DFT results

## HfMoWTiO8 in Pm, No. 6
SevenNet-0 (machine-learned potential) results
remark: doubtful: it relaxed to a cell whose proportions differ from the given one's by over 8%
largest normal-mode wavenumber at the simulation cell's Brillouin-zone center: 725.2 cm^-1
ΔE_mix vs. P2/m HfW2TiO8 and P2/m HfMo2TiO8: -22.81 meV per atom

## ordered Mg0.75Cd0.25Cu2 in P-4m2, No. 115, neutral copper-on-magnesium antisite defect (Cu_Mg) (next to 12 Cu and 4 Mg), simulation box of 24 atoms
LDA results
density of states N(E) averaged over approximately E_F ± 0.4 eV: 0.359 states/eV per atom

## titanium monosilicide (TiSi) in Cmmm, No. 65, (010) face, 10.5-Å-thick slab
GGA-PBE results
average nearest-neighbor distance ⟨d_NN⟩: 2.635 Å
film thickness (nucleus to nucleus): 8.613 Å
shortest interatomic distance: 2.634 Å

## vanadium nitride (VN) in F-43m, No. 216, (110) face, 4.6-Å-thick slab
GGA-PBE results
work function φ: 4.42 eV
experimental value: VN (Fm-3m): work function 3.56 eV